Computed values

Crystal	Case	Functional	Remark	Result
Ga-site-doped GaN (P63mc, [Cd]/([Cd]+[Ga]) = 6.25%, N_Cd = 2.7×10²¹ cm⁻³)	neutral dopants in a periodic supercell, undoped r2SCAN lattice parameters, without SOC	HSE06 on r2SCAN geometries	not checked against measurements; its carriers are neither clearly free nor bound; the valence band edge is ill-defined	calculated mean energy of the minority-spin impurity band in the gap (above the valence band edge) 0.79 eV; calculated bottom of the minority-spin impurity band in the gap (above the valence band edge) 0.36 eV; calculated top of the minority-spin impurity band in the gap (above the valence band edge) 1.11 eV; filling of the minority-spin impurity band in the gap 11 %; share on Cd of the minority-spin impurity band in the gap 17 %; share on Cd's neighbors of the minority-spin impurity band in the gap 66 %
2H-WSe2 (P63/mmc) substitutionally doped with nitrogen to 6.7×10²⁰ cm⁻³ (2.08% of the selenium sites)	layered bulk, neutral dopants in a periodic supercell, undoped r2SCAN+rVV10 lattice parameters, without SOC	LAK on r2SCAN+rVV10 geometries	not checked against measurements; its carriers are neither clearly free nor bound; the valence band edge is ill-defined	calculated mean energy of the minority-spin impurity band in the gap (above the valence band edge) 0.12 eV; calculated bottom of the minority-spin impurity band in the gap (above the valence band edge) 0.00 eV; calculated top of the minority-spin impurity band in the gap (above the valence band edge) 0.28 eV; filling of the minority-spin impurity band in the gap 13 %; share on N of the minority-spin impurity band in the gap 12 %; share on N's neighbors of the minority-spin impurity band in the gap 16 %